{"compound": "CaCu5-type SrCu5", "space_group": "P6/mmm", "system": "(0001) top surface, current in that plane and perpendicular to [11-20], single crystal with fully diffuse surfaces", "method": "r²SCAN + a Boltzmann size-effect model", "remark": "not checked against measurements; its bulk resistivity comes from a calculation that missed its lab check", "resistivity of a 5 nm wide square wire at 295 K [micro-ohm cm]": 44.2, "resistivity of a 10 nm wide square wire at 295 K [micro-ohm cm]": 28.9, "resistivity of a 20 nm wide square wire at 295 K [micro-ohm cm]": 20.9}